Simulation summary

O2Sr (space group #139) by r2SCAN meta-GGA => magnetization M 0.0 μB/atom